{"compound": "α-Al₂O₃", "space_group": "#167", "system": "substitutional Cr on the Al site (CrAl), +1 charge state, S = 1, near-C1 symmetry", "method": "PBEsol on HSE06 geometries", "net spin on all the Al atoms [electrons]": 0.03, "net spin on all the Cr atoms [electrons]": 1.88, "net spin on all the O atoms [electrons]": 0.09}
{"compound": "wurtzite AlN", "space_group": "P63mc", "system": "Hf on Al's site next to Hf on Al's site, charge +1, spin 1/2, about Cs symmetry", "method": "r2SCAN on HSE06 geometries", "net spin on all the Al atoms [electrons]": 0.15, "net spin on all the Hf atoms [electrons]": 0.54, "net spin on all the N atoms [electrons]": 0.32}